Simulation summary

[DFT (r2SCAN)] tetragonal SrNbO2 (P4/mmm, No. 123): magnetic moment = 0.0 μB/atom
[DFT (r2SCAN)] trigonal Co2Ni (P-3m1, No. 164): density = 8.97 g/cm³, energy above competing phases = 39 meV/atom, cohesive energy = 4.68 eV/atom, states at Fermi level = 0.60 per eV per atom
[r2SCANh] monoclinic MgAlH5 (P21/c, No. 14): calculated least direct gap = 4.07 eV, density = 1.45 g/cm³, energy above competing phases = 19 meV/atom
[DFT (r2SCAN)] trigonal YNb3Fe8 (P3m1, No. 156): bulk modulus = 141 GPa
[hybrid DFT (HSE06)] β-Ca2SiO4 (P21/c): calculated band gap = 6.7 eV
[r2SCAN+rVV10] rhombohedral NbRu3SnSb3(11-20) surface (R3, No. 146): surface energy = 1.0 J/m2
[r2SCAN+rVV10] monoclinic Bi2NiSiS6 (P21/c, No. 14): volume = 23 Å³/atom
[r2SCAN+DMFT at 600 K with J = 0.6 eV and a fixed double counting] orthorhombic Fe5Ni5Si6 (Amm2, No. 38), j: 0.6, double counting: fixed, bands: r2scan, kelvin: 600: magnetic ions' share of the states at the poorer edge of the gap by DMFT, taken as 0 if there is no gap or a wide band sets it = 0.00 %
[r2SCAN+U] monoclinic BaYNiO4 (C2/m, No. 12): density = 6.19 g/cm³, energy above competing phases = 20 meV/atom
[DFT (r2SCAN)] tetragonal Li4OCl2 (I4/mmm, No. 139): calculated band gap = 5.9 eV
[hybrid DFT (HSE06)] HgZnAs4 (P41): calculated least direct gap = 1.10 eV
[DFT (r2SCAN)] triclinic Sr3Ca3Ti2Ge4O18(010) surface (P1, No. 1): surface energy = 1.2 J/m2
[diffusion Monte Carlo on cohesion (with LDA's fixed nodes, against r2SCAN+rVV10)] AlSb: correction by diffusion Monte Carlo to the cohesive energy = -0.13 eV per atom
[r2SCANh] monoclinic KNi2O4 (P21/m, No. 11): calculated band gap = 1.4 eV
[DFT (r2SCAN)] monoclinic CaCoC (P21/c, No. 14): formation energy = -0.1 eV/atom
[r2SCAN+rVV10] VTe2 (Pnnm): largest atomic moment = 2.40 μB, magnetisation = 0.00 T, lead of parallel spins over the best other order = -19.3 meV per magnetic atom
[r2SCAN+rVV10] orthorhombic ZrMoO5 (P212121, No. 19): density = 4.86 g/cm³, energy above competing phases = 76 meV/atom, cohesive energy = 6.50 eV/atom
[r2SCAN+rVV10] Cs2SrCdI6 (P-3m1), (11-20) surface: surface energy = 0.2 J/m2
[DFT (r2SCAN)] triclinic K4Ag6BaF24 (P1, No. 1): magnetic moment = 0.0 μB/atom
[DFT (r2SCAN)] orthorhombic MgW2MoN6 (Cmcm, No. 63) (remark: the magnetic order is undecided): largest atomic moment = 0.14 μB, magnetisation = 0.13 T, size of the spin polarisation at Fermi level = 21 %, lead of parallel spins over the best other order = 0.0 meV per magnetic atom
[DFT (r2SCAN)] trigonal Ru3Pt3Ga (P3m1, No. 156): formation energy = -0.2 eV/atom
[DFT (r2SCAN)] hexagonal ZrO2 (P-6, No. 174), no spin: formation energy = -3.6 eV/atom [observed: ZrO2 (monoclinic, P21/c): formation enthalpy = -1080 kJ/mol (298 K)]
[r2SCAN+DMFT at 600 K] tetragonal Ta2TcO7 (I-4m2, No. 119), double counting: following, bands: r2scan, kelvin: 600: magnetic ions' share of the states at the poorer edge of the gap by DMFT, taken as 0 if there is no gap or a wide band sets it = 71 %
[hybrid DFT (HSE06)] monoclinic MgZr(BO3)2 (C2/c, No. 15): calculated least direct gap = 5.69 eV
[DFT (r2SCAN)] tetragonal CaTm3Mn4C4 (P-4m2, No. 115): volume = 16 Å³/atom
[r2SCAN+U] monoclinic V2MoO5 (P21/c, No. 14): formation energy = -2.3 eV/atom
[DFT (r2SCAN)] trigonal La4O5 (P-3m1, No. 164): formation energy = -3.4 eV/atom
[the RPA on formation and cohesion (on r2SCAN's orbitals)] Y2PtAs2 (P63mc): cohesive energy by the RPA = 5.42 eV per atom
[DFT (r2SCAN)] orthorhombic BaSrIn2Se5 (Pbca, No. 61): density = 5.18 g/cm³, energy above competing phases = 29 meV/atom, cohesive energy = 3.85 eV/atom
[r2SCAN+rVV10] orthorhombic YNiTiS5 (Pbam, No. 55): volume = 19 Å³/atom
[DFT (r2SCAN)] Co7Si (Fmm2): shear modulus = 49 GPa, Young's modulus = 137 GPa
[r2SCAN+rVV10] monoclinic GeW2S6 (C2/m, No. 12): magnetic moment = 0.0 μB/atom